Calculated properties

With GGA-PBEsol, we obtain for Zn$_{Sn}$ in Sc$_4$RuRh$_2$Sn [R$\bar{3}$m] (1 in 4) a density of states within about 0.4 eV of the Fermi level of 0.516 states/eV per atom.
With GGA-PBEsol, we obtain for the (010) surface of MoCS [Cmc2$_1$] (10.1 Å film) a work function of 4.69 eV.
With HSE, we obtain for a slab cut parallel to the (311) plane of IrSn$_2$ (about 8 Å thick, with Ge for the outermost Sn) a computed band gap of 0.00 eV.
With GGA-PBEsol, we obtain for TiW$_3$N$_4$ [Imm2] a formation energy of -0.79 eV/atom.
Calculations on the Cu4ScLa (10-10) surface [P6/mmm] (14.6 Å film) with HSE yield a computed band gap of 0.00 eV.
Calculations on an atomically thin sheet of Mo$_2$S$_2$SeTe [C2/m] (2 layers) with r²SCAN+rVV10 yield a mean electron effective mass of 0.60 m_e.
Calculations on the (100) surface of LiO$_2$ [Pbca] (7.7 Å film) with TASK yield a computed band gap of 0.00 eV.
Calculations on neutral Va$_{Sn}$ (site 2 of 2) in ordered Sn$_{0.25}$Si$_{0.25}$Ge$_{0.5}$ [C222] (24-atom cell, from the pure elements) with HSE (remark: doubtful: it includes the strain energy of another functional's geometry) yield a formation energy of 2.95 eV.
Calculations on a neutral Rh-on-Mg antisite in Mg2RhGa [P63/mmc] (32-atom cell, from the pure elements) with MACE-MPA-0 (machine-learned potential) yield a formation energy of -0.34 eV.
Calculations on BaCa$_4$Te$_2$Se$_3$ [Cm] with PET-OMAD-S (machine-learned potential) yield a shear modulus (Hill average) of 25.59 GPa, a Young's modulus (Hill average) of 63.57 GPa, a highest zone-centre vibration of the computed cell of 215.8 cm⁻¹, an energy of mixing from BaCa4Te5 and BaCa4Se5 in the C2/m structure of 18.97 meV/atom, a Poisson's ratio (Hill average) of 0.242 and a longitudinal speed of sound in a polycrystal of 4.120 km/s.
Calculations on the (110) surface of TiV$_2$Mo [Fm$\bar{3}$m] (6.5 Å film) with HSE (remark: doubtful: it includes the strain energy of another functional's geometry) yield a surface energy of 2.49 J/m2.
With PET-OMat-S (machine-learned potential), we obtain for Fe5Sn [C2/m] a formation energy of 0.04 eV/atom.